DFT results

rhodium monosilicide (001) (P2₁/c) (t_film = 7.7 Å) was studied in DFT-PBE, where its density of states within about 0.2 eV of the Fermi level equals 0.399 states/eV per atom.

The (100) surface of C54 TiGe2 (Fddd) (7.4 Å film) was studied in DFT-PBE, where its density of states within about 0.2 eV of the Fermi level equals 0.808 states/eV per atom.

A (010) film of TiSi (about 7 Å thick, with Cu for the outermost Si) was studied in DFT-PBE, where its density of states within about 0.2 eV of the Fermi level equals 1.106 states/eV per atom, its spin polarisation near the Fermi level equals -2.77 % and its largest spin moment on one atom equals 0.129 μB.

The (100) surface of TaWN2 (Imm2) (5.8 Å film) was studied in DFT-PBE, where its density of states within about 0.2 eV of the Fermi level equals 0.616 states/eV per atom.